DFT results

| Compound | Case | Method | Remark | Result |
|---|---|---|---|---|
| clean Cu(111) surface | reaction AlMe3 → C3H8Al* + H* (by C-H scission; AlMe3 = trimethylaluminium), 0.88 nm² periodic slab model | rev-vdW-DF2//r²SCAN+rVV10 | not checked against measurements | reaction energy with the products still adsorbed, referenced to the separated reactants -0.43 eV |
| hydrolytic Si–N scission mediated by aqueous NH3 in a SiF3-N(SiH3)2 cluster representing silicon nitride | microsolvated by 3 extra waters, 1 mol/L etchant, associative route | r²SCAN-D4/SMD//B3LYP-D4 | this method missed its lab check | product-complex free energy at 25 °C, referenced to the free reactants -69.3 kJ/mol |
| amorphous-phase InGaZnO4 | O atom (bonded to 2 Ga and 2 Zn; 3.36 Å from the defect) at an O vacancy (charge +2; the missing O was bonded to 2 Ga and 1 Zn; nearest metals Ga at 2.3 Å, Zn at 2.4 Å, Ga at 2.4 Å, Ga at 3.1 Å and In at 3.5 Å) | HSE06 on r²SCAN geometries | such values missed their lab check; a learned potential made the glass | ¹⁷O C_Q 3.42 MHz |
| bare Si(100)-p(2×2) surface with asymmetric dimers | one impact of a neutral 12 eV He atom, incident along the normal, aimed at a point 0.1 Å from the middle of the widest gap between the top atoms, on a line that passes 2.00 Å from Si 1.4 Å below the top and 0.10 Å from Si 2.7 Å below the top, slab at 0 K, depths below the host's highest atom, negative above it | r²SCAN molecular dynamics | one trajectory, not a mean | ΔPE at 0.5 fs 0.07 eV; ΔPE at 3.3 fs 0.29 eV; ΔPE at 6 fs 1.21 eV; ΔPE at 9 fs 4.07 eV; ΔPE at 13.5 fs 10.67 eV; ΔPE at 14.9 fs 8.61 eV |